Simulation summary

1. O DB with two Hf back bonds near the amorphous HfO2/monolayer WS2 interface, 1.2 Å into the amorphous HfO2 from interface 1, total charge 0, reaction: O-H + H′2 → O-H′ + HH′: r2SCAN+rVV10 (remark: one path at one site in one model; not checked against measurements) activation barrier in the forward direction 1.30 eV, Ea,rev 1.30 eV, reaction energy 0.00 eV
2. an O vacancy near the interface of HfO2/SiO2 on Si(001) (model 2), 0.5 Å into the Si from interface 1, the upper (001) face of Si against SiO2, total charge 0, reaction: Si-Si + H2O → Si-OH + H-Si: HISS (remark: one path at one site in one model; not checked against measurements) activation barrier in the forward direction 1.53 eV, Ea,rev 1.85 eV, reaction energy -0.32 eV
3. near-interface C dangling bond with three Si back-bonds at SiO2 on both polar faces of 4H-SiC, in model 3, 0.7 Å into the 4H-SiC from interface 2, the C face, (000-1), of 4H-SiC against SiO2, total charge 0, reaction: C• + H2 → C-H + H: DFT-HSE06 (remark: one path at one site in one model; this method missed its lab check) activation barrier in the forward direction 0.28 eV, Ea,rev 0.23 eV, reaction energy 0.05 eV
4. near-interface Si dangling bond with three O back-bonds at SiO2/Si-strained Si0.75Ge0.25(001), 3.6 Å into the amorphous SiO2 from interface 2, total charge 0, reaction: Si-H + NH3 → Si-NH2 + H2: DFT-r2SCAN (remark: one path at one site in one model; the reactants have a lower arrangement; not checked against measurements) activation barrier in the forward direction 1.39 eV
5. germanium dangling bond with two Ge neighbors and one O neighbor, near the interface between Ge(001) and GeO2, 0.9 Å into the Ge from interface 1, total charge 0, reaction: among the atoms of Ge-H + HCl, a step that breaks Ge-H and O-H and forms Ge-Cl and H-H: DFT-r2SCAN (remark: one path at one site in one model; a more direct path may be much lower; not checked against measurements) activation barrier in the forward direction 1.13 eV